Computed values

Experiment gives B2V (P6/mmm) a bulk modulus of 322 GPa. hexagonal B₂V was studied in DFT-PBE, where its bulk modulus equals 284 GPa. Ca2ZrTiO4S2 in I4mm was studied in MACE-MPA-0 (machine-learned potential), where its bulk modulus equals 87 GPa. Within PET-OMat-S (machine-learned potential), ordered Ta₀.₅Nb₀.₅N in P6̄, #174 is found to have a bulk modulus of 300 GPa. AlGaN₃Sc in Cmcm, #63 was studied in SevenNet-l3i5 (machine-learned potential), where its bulk modulus equals 217 GPa. When O3PbZr (Pbam) is measured, the bulk modulus is 102 GPa. Within DFT-PBE, cubic O₃PbZr in Pm3̄m, #221 (started as Pm-3m) is found to have a bulk modulus of 156 GPa. Ga₂Y in P6/mmm, #191 was studied in PET-OMat-S (machine-learned potential), where its bulk modulus equals 67 GPa. Within MACE-MPA-0 (machine-learned potential), Mg3Y2P4 in P-43m is found to have a bulk modulus of 60 GPa. Within DFT-PBEsol, CGa₂Th in R3̄m, #166 is found to have a bulk modulus of 98 GPa. HfN₇V₂Zr₄ in Cm, #8 was studied in PET-MAD-S 1.6 (machine-learned potential), where its bulk modulus equals 224 GPa. Within SevenNet-l3i5 (machine-learned potential), HfSnS4 in Pc is found to have a bulk modulus of 57 GPa. ordered In₀.₄Ga₀.₆P₀.₂Sb₀.₈ in R3m, #160 was studied in PET-MAD-S 1.6 (machine-learned potential), where its bulk modulus equals 47 GPa. Within rigid-ion Morse (force field), ordered Mg₀.₅Zn₀.₅O in R3̄m, #166 is found to have a bulk modulus of 179 GPa. Bi₂O₂Te in I4/mmm, #139 (on the lattice of Bi2O2Se) was studied in DFT-PBEsol, where its bulk modulus equals 119 GPa. Experiment gives Ag (Fm-3m) a bulk modulus of 100.7 GPa (298 K, isothermal). Ag in Fm-3m was studied in MACE-MPA-0 (machine-learned potential), where its bulk modulus equals 82 GPa. Ti2VPt in Fm-3m was studied in DFT-r2SCAN, where its bulk modulus equals 163 GPa. Cd3Hg3Zn2Se8 in Cmm2 was studied in DFT-PBEsol, where its bulk modulus equals 56 GPa. Cu3PAs in Pmm2 was studied in PET-OMat-S (machine-learned potential), where its bulk modulus equals 86 GPa. Within PET-OMAD-S (machine-learned potential), Ga4PSb3 in Pmm2 is found to have a bulk modulus of 55 GPa. Within PET-MAD-S 1.6 (machine-learned potential), ordered Cs₀.₅Rb₀.₅GeCl₃ in Pm, #6 is found to have a bulk modulus of 11 GPa. Al2TeSe in R3m was studied in DFT (LDA), where its bulk modulus equals 29 GPa. Within MACE-MPA-0 (machine-learned potential), AgPt₃ in Pm3̄m, #221 is found to have a bulk modulus of 186 GPa. α-BiLi was studied in vdW-DF, where its bulk modulus equals 31 GPa. Within rVV10, ordered GeS₀.₅Se₀.₅ in P2₁/c, #14 is found to have a bulk modulus of 29 GPa. Within MACE-MPA-0 (machine-learned potential), LaO₆Ti₂Y in P3̄m1, #164 is found to have a bulk modulus of 147 GPa.